Computed values

* orthorhombic NaRh3O6 (Pmm2): r2SCAN meta-GGA calculated band gap 0.0 eV
* Zn7Al22O40 (P1): HSE06 hybrid DFT calculated band gap 5.8 eV
* cubic Mg8Rh5 (Fd-3m): r2SCAN meta-GGA calculated band gap 0.0 eV
* triclinic Cs7SiAs7S15 (P1): HSE06 hybrid DFT calculated band gap 2.8 eV
* monoclinic GdBi18Sb5Se36 (Pm): HSE06 hybrid DFT calculated band gap 1.2 eV
* rhombohedral AgIn(CO3)2 (R-3): HSE06 hybrid DFT calculated band gap 4.3 eV
* MgAgAs-type TiPtGe: HSE06 hybrid DFT calculated band gap 1.6 eV
* tetragonal Cs2KNa4SbTe2 (I4/mmm): HSE06+D3 calculated band gap 2.0 eV
* monoclinic aluminum oxide hydroxide (AlO(OH)) (Cm): HSE06 hybrid DFT calculated band gap 5.3 eV
* orthorhombic BaHfTe3 (Cmcm): r2SCAN meta-GGA calculated band gap 0.0 eV
* monoclinic Mg8Mo16O31N (Cm): r²SCAN+U calculated band gap 1.9 eV
* trigonal K3Ba70(BO3)24P23 (P-3m1): HSE06 hybrid DFT calculated band gap 1.5 eV
* tetragonal Ba8Sb5I (I-4): r²SCAN+rVV10 calculated band gap 1.2 eV
* triclinic AuSb3I12Br8Cl24 (P-1): HSE06 hybrid DFT calculated band gap 0.5 eV
* monoclinic RuOsS4 (P21/c): rev-vdW-DF2 calculated band gap 0.1 eV
* rhombohedral ordered Mg0.2Cd0.2Zn0.6Se (R3m): HSE06 hybrid DFT calculated band gap 2.0 eV
* tetragonal ordered In0.75Al0.25As (I-42m): HSE06 hybrid DFT calculated band gap 0.9 eV
* cubic YSc3O6 (Ia-3): r2SCAN meta-GGA calculated band gap 4.2 eV
* hexagonal lithium niobite (LiNbO2) (P63/mmc): r2SCAN meta-GGA calculated band gap 1.8 eV
* cubic tin(IV) selenite (Sn(SeO3)2) (Pa-3): r²SCAN+rVV10 calculated band gap 3.8 eV
* hexagonal cadmium telluride (CdTe) (P6422): HSE06 hybrid DFT calculated band gap 0.9 eV [expt.: CdTe (F-43m): band gap = 1.45 eV (298 K)]
* Zr3Ge2N2 (R-3m): r2SCAN meta-GGA calculated band gap 0.0 eV
* orthorhombic Ba3MgIr2 (Cmcm): r²SCAN+rVV10 calculated band gap 0.0 eV
* KMg2(BF4)F4 (C2/m): r2SCAN meta-GGA calculated band gap 7.4 eV
* rhombohedral Ba2BeAl2Si3O12 (R3): r2SCAN meta-GGA calculated band gap 5.0 eV
* tetragonal LaMgNTe (P4/nmm): HSE06 hybrid DFT calculated band gap 0.0 eV
* triclinic Y2BiGaO7 (P-1): r2SCAN meta-GGA calculated band gap 2.4 eV
* tetragonal TiAs2O5 (P-421m): HSE06 hybrid DFT calculated band gap 4.5 eV
* triclinic Y7MoSi8O28 (P1): HSE06 hybrid DFT calculated band gap 4.2 eV
* alpha-yttrium trialuminide: r2SCAN meta-GGA calculated band gap 0.0 eV
* Cs6Li5AlAs2Te2Se2 (Ibam): HSE06 hybrid DFT calculated band gap 2.4 eV
* rhombohedral SrTa2Sb2O9 (R32): HSE06 hybrid DFT calculated band gap 4.1 eV